Computed values

According to r2SCAN+rVV10, ReIr3 [P6_3/mmc] (remark: doubtful: it includes the strain energy of another functional's geometry) has a ΔEf of -0.14 eV atom⁻¹. According to LDA, Cd2Mg5Te7 [R3m] has a ΔEf of -0.69 eV atom⁻¹. At the WC level, CsRb2SbF6 [R3] (remark: doubtful: it includes the strain energy of another functional's geometry) shows a ΔEf of -2.59 eV atom⁻¹. At the LDA level, Hg3STe2 [P6_3mc] shows a ΔEf of -0.14 eV atom⁻¹. At the PET-OMat-S (machine-learned potential) level, KIrSe2 [R3m] shows a ΔEf of -0.62 eV atom⁻¹. At the MACE-MPA-0 (machine-learned potential) level, BaPt2Zn4 [I4/mmm] shows a ΔEf of -0.36 eV atom⁻¹. At the rSCAN level, ZrPtAl [P-62m] (remark: doubtful: it relaxed to a cell whose proportions differ from the given one's by over 8%) shows a ΔEf of -1.15 eV atom⁻¹. According to PET-OMat-S (machine-learned potential), hexagonal Sc3In [P63/mmc] has a ΔEf of -0.30 eV atom⁻¹.